H-containing S_Si complex near the interface of HfO₂/SiO₂ on Si₀.₇₅Ge₀.₂₅(001) coherently strained to Si, 2.5 Å deep in Si₀.₇₅Ge₀.₂₅, from interface 1 at its top (001) face bordering SiO₂ / TASK (remark: one site in one model; the same calculation in HSE06 missed its lab check) / (+1/0) charge transition level above the VBM of Si₀.₇₅Ge₀.₂₅: 0.51 eV
SiO₂ on pseudomorphic Si₀.₇₅Ge₀.₂₅(001) with the in-plane lattice constant of Si, Si dangling bond (backed by two Si and one Ge, a centre of the Pb family) with added O near the interface, within Si₀.₇₅Ge₀.₂₅, 0.9 Å from interface no. 1 / HISS (remark: one site in one model; a lower structure may be missing; the passivant also bonds to other atoms; includes a wider rearrangement of the stack; its rebonding leaves an atom further out short of a bond; the same calculation in HSE06 missed its lab check) / (+1/0) charge transition level above the VBM of Si₀.₇₅Ge₀.₂₅: 0.16 eV
N on Si's site near the interface of pseudomorphic Si0.75Ge0.25 on Si(001), d_int = 7.9 Å in Si₀.₇₅Ge₀.₂₅ (interface #1), 1NN shell: 1 Ge, 3 Si / hybrid DFT (HSE06) (remark: one site in one model; this method missed its lab check) / (+1/0) charge transition level above the VBM of Si₀.₇₅Ge₀.₂₅: 0.16 eV / depth of the (+1/0) level below the Si₀.₇₅Ge₀.₂₅ conduction band minimum: 0.75 eV / Et − Ev (+1/0), Si: 0.42 eV / (+1/0) charge transition level below the CBM of Si: 0.71 eV / (0/-1) charge transition level above the VBM of Si₀.₇₅Ge₀.₂₅: 0.58 eV / depth of the (0/-1) level below the Si₀.₇₅Ge₀.₂₅ conduction band minimum: 0.34 eV